CoAuCuIn (F-43m) by revPBE => density of states within about 0.2 eV of the Fermi level 0.671 states/eV per atom, mean Fermi velocity 4.396 10⁵ m/s, spin polarisation near the Fermi level -33.96 %, largest spin moment on one atom 0.668 μB
ordered Hf₀.₅Zr₀.₅ (Cmmm, #65) by PBE => density of states within about 0.2 eV of the Fermi level 1.635 states/eV per atom
MoNbSe₄, nanosheet by RPBE => density of states within about 0.2 eV of the Fermi level 0.640 states/eV per atom
NbCrN (P4/nmm), -1.2% biaxial strain in the (001) plane by PBE => density of states within about 0.2 eV of the Fermi level 0.356 states/eV per atom, energy relative to the unstrained cell 7.495 meV/atom, mean in-plane stress, positive in tension -8.932 GPa
Nb (Im-3m), +0.75% biaxial strain in the (001) plane by r2SCAN+SOC => density of states within about 0.2 eV of the Fermi level 1.455 states/eV per atom, mean Fermi velocity 5.748 10⁵ m/s, energy relative to the unstrained cell 1.363 meV/atom, mean in-plane stress, positive in tension 1.508 GPa
RuNiAl2 (P4/mmm), +3% biaxial strain in the (001) plane by PBEsol => density of states within about 0.2 eV of the Fermi level 0.342 states/eV per atom, mean Fermi velocity 5.410 10⁵ m/s, energy relative to the unstrained cell 22.89 meV/atom, mean in-plane stress, positive in tension 9.614 GPa
NiAgMn₆ (P4/mmm, #123) by PBEsol (remark: doubtful) => density of states within about 0.2 eV of the Fermi level 1.170 states/eV per atom, spin polarisation near the Fermi level 16.94 %, largest spin moment on one atom 1.700 μB
TiTaAl6 (Cmmm), -1% biaxial strain in the (001) plane by PBEsol => density of states within about 0.2 eV of the Fermi level 0.294 states/eV per atom, energy relative to the unstrained cell 3.375 meV/atom, mean in-plane stress, positive in tension -3.439 GPa